Simulation summary

| crystal | symmetry | system | expt. | functional | remark | result |
|---|---|---|---|---|---|---|
| SrIrPtSn$_{2}$(101) | P4/nmm, no. 129 | terminated by 2 Sr over PtSn | - | DFT-r2SCAN | - | work function Φ 2.18 eV |
| Ca6Al7O16 | I-43d | (100) surface, ending in Ca over 2 O | Ca6Al7O16 (C12A7 electride, I-43d): work function 2.4 eV | DFT-r2SCAN | - | work function Φ 2.71 eV |
| ordered Mg$_{0.5}$Zn$_{0.5}$Se | P$\bar{4}$m2, no. 115 | selenium-on-zinc antisite defect | - | r2SCAN+rVV10 with HSE06 band edges | - | no. of unpaired e⁻ (charge +2) 0.00; no. of unpaired e⁻ (charge +1) 1; no. of unpaired e⁻ (charge 0) 0.00; no. of unpaired e⁻ (charge -1) 1; no. of unpaired e⁻ (charge -2) 0.00 |
| YWN$_{3}$ | P2$_{1}$/m, no. 11 | interstitial nitrogen | - | r2SCAN with HSE06 band edges | further charges may be stable | no. of unpaired e⁻ (charge +3) 0.00; no. of unpaired e⁻ (charge 0) 1; no. of unpaired e⁻ (charge -1) 0.00; no. of unpaired e⁻ (charge -3) 0.00 |